When C6 Si5 Sn1 (space group #1) is calculated with HSE06, the formation energy is 0.39 eV/atom.

When ordered In0.75Al0.25As0.75Sb0.25 (space group #160) is calculated with PBEsol, the bulk modulus is 54 GPa.

When ordered KLiSe0.5Te0.5 (space group #99) is calculated with r2SCAN, the formation energy is -1.34 eV/atom.

We ran rev-vdW-DF2 on ZnRh2NiC (space group P4/mmm) and found that its density of states within about 0.2 eV of the Fermi level is 0.273 states/eV per atom.

We ran r2SCAN on Cd1 Mg1 S3 Zn1 (space group #1) and found that its mean electron effective mass is 0.22 m_e.

When F1 K1 O4 S1 Zn1 (space group #15) is calculated with SevenNet-l3i5 (machine-learned potential), the formation energy is -1.78 eV/atom.

When In2 Se1 (space group #12) is calculated with HSE06 (remark: doubtful: this method may have relaxed the cell to another structure than the given one), the volume is 28.6 Å³/atom.

When ordered AlTe0.25Se0.25S0.5 (space group #160) is calculated with HSE06+D3(BJ) (remark: without LO-TO splitting), the highest zone-center phonon frequency is 486 cm-1.